DFT results

| Formula | Space group | Case | Method | Remark | Result |
|---|---|---|---|---|---|
| GdSeO3Cl | Pnma | - | PBEsol+SOC | - | largest spin moment on one atom 6.742 μB; largest orbital moment on one atom, in size 0.018 μB |
| hexagonal KZnSb | P6_3/mmc, no. 194 | (11-20) face, 6.7 Å film | GAM | - | electron affinity 3.11 eV |
| monoclinic HfTaNbWSi2 | Cm, no. 8 | - | PET-OMAD-S (machine-learned potential) | - | shear modulus (Hill average) 85.24 GPa; Young's modulus (Hill average) 220.9 GPa; energy of mixing from HfTa2WSi2 and HfNb2WSi2 in the Fmm2 structure 0.101 meV/atom; Poisson's ratio (Hill average) 0.296; longitudinal speed of sound in a polycrystal 4.949 km/s; transverse speed of sound in a polycrystal 2.665 km/s |
| trigonal TaTi2Sn2Se10 | P3m1, no. 156 | neutral Se-on-Sn antisite (SeSn) (site 2 of 2), 45-atom cell | HSE06+D3(BJ) | - | density of states within about 0.4 eV of the Fermi level 0.223 states/eV per atom |
| trigonal Cs2Sb2Al2O7 | P-3m1, no. 164 | K dopant on a Cs site (KCs), 1 in 6 | LDA | doubtful: it includes the strain energy of another functional's geometry | substitution energy 0.20 eV |
| orthorhombic Co6HfZrTiSi6 | Fmm2, no. 42 | - | r²SCAN | - | mean distance from Ti to its 16 nearest neighbours 2.926 Å |
| monoclinic Ge2BiSb3Te8 | Pm, no. 6 | atomically thin sheet, 1 layer | rev-vdW-DF2 | doubtful | ionization energy 5.34 eV |
| tetragonal Y5Ag2In | I4/mcm, no. 140 | neutral interstitial O atom (O_i), 32-atom cell | BEEF-vdW | - | density of states within about 0.4 eV of the Fermi level 1.200 states/eV per atom |
| orthorhombic Sc4InAlN6 | Pmm2, no. 25 | neutral Sc-on-Al antisite (ScAl), 48-atom cell, from the pure elements | LDA | doubtful: it includes the strain energy of another functional's geometry | formation energy -2.12 eV |
| Ba5Sr2 | - | slab model of the (11-20) surface, about 10 Å thick ({110} on the underlying cubic axes), with Ca for the outermost Ba | HSE | - | calculated band gap 0.00 eV |
| FeZn2Al6 | P-62m | neutral Zn vacancy, 27-atom cell | BEEF-vdW | - | density of states within about 0.4 eV of the Fermi level 0.525 states/eV per atom |
| InPbClI2 | Cmcm | sheet, 2 layers | rVV10 | - | calculated band gap 2.11 eV |
| Pt8Al | - | (100) film, about 8 Å thick ({110} on the underlying cubic axes) | HSE | - | density of states within about 0.2 eV of the Fermi level 0.721 states/eV per atom |
| monoclinic MgSnFeF6 | C2, no. 5 | (100) face, 10.5 Å film | GGA-PBEsol | - | largest spin moment on one atom 3.426 μB |
| monoclinic RhAgTe4 | P2/m, no. 10 | - | LDA | - | density of states within about 0.4 eV of the Fermi level 0.392 states/eV per atom |
| monoclinic TiMo6Al | C2/m, no. 12 | neutral interstitial C atom (C_i), 24-atom cell, from the pure elements | GGA-PBEsol | - | formation energy 0.45 eV |
| rhombohedral Ga15SeN16 | R3m, no. 160 | - | LDA | doubtful | calculated widest gap near the Fermi level 0.376 eV |
| tetragonal Nb5W2 | I4/mmm, no. 139 | - | HSE | - | density of states within about 0.2 eV of the Fermi level 0.830 states/eV per atom |
| Sc2Te | I4/mmm | - | r²SCAN | - | density of states within about 0.4 eV of the Fermi level 0.851 states/eV per atom |
| monoclinic Fe3Co8NiPd | Cm, no. 8 | - | EAM (force field) | - | transverse speed of sound in a polycrystal 2.373 km/s; elastic Debye temperature 351.7 K |
| monoclinic Sn3Ge3Si | Cm, no. 8 | - | optB88-vdW | - | density of states within about 0.4 eV of the Fermi level 0.068 states/eV per atom |
| triclinic SrPd2Bi2 | P-1, no. 2 | neutral native Pd interstitial (Pd_i), 30-atom cell, from the pure elements | r²SCAN+D3(BJ) | - | formation energy 0.04 eV |
| Mg3CdSe4 | P-43m | Sb substituting for Se, 1 in 16 | r²SCAN+rVV10 | - | substitution energy 3.42 eV |
| tetragonal FeCo2 | P4/mmm, no. 123 | neutral Co vacancy defect (VCo) (next to 4 Co and 4 Fe), 24-atom cell, Co-rich | GGA-PBEsol | - | formation energy 1.32 eV |
| BeCu3S4 | P-43m | - | LDA | doubtful: it includes the strain energy of another functional's geometry | formation energy -0.49 eV/atom |
| hexagonal Zr2TiN | P6_3/mmc, no. 194 | (11-20) face, 4.8 Å film | HSE | doubtful: it includes the strain energy of another functional's geometry | surface energy 2.07 J/m2 |
| tetragonal Ca2Cu4AlGe3 | P-4m2, no. 115 | neutral Ge vacancy defect (VGe) (5-fold site), 30-atom cell | HSE | - | density of states within about 0.4 eV of the Fermi level 0.325 states/eV per atom |
| wurtzite cadmium selenide | - | Ti dopant on a Cd site (TiCd), 5.56% Ti | r²SCAN | doubtful: the moment doesn't fit the electron count, so bands are partly filled on this k-mesh | net spin moment of the cell 1.75 μB; largest spin moment on one atom 1.426 μB |
| orthorhombic Ta5Rh | Cmmm, no. 65 | (010) face, 6.8 Å film | GGA-PBEsol | - | work function 4.83 eV |
| monoclinic Y2NiAl4Si2 | C2/m, no. 12 | Co dopant on a Ni site (CoNi), 1 in 4 | r²SCAN | - | substitution energy 0.02 eV |
| cubic strontium gallium tantalate | Fm-3m, no. 225 | neutral O vacancy defect (VO), 40-atom cell, from the pure elements | MACE-MPA-0 (machine-learned potential) | - | formation energy 5.59 eV |
| Cr8Ni | C2/m | - | r²SCAN | - | lattice constant b 8.429 Å; lattice constant c 2.840 Å; density 7.814 g/cm³; mean distance to the nearest neighbour 2.402 Å; mean distance from Ni to its 8 nearest neighbours 2.484 Å |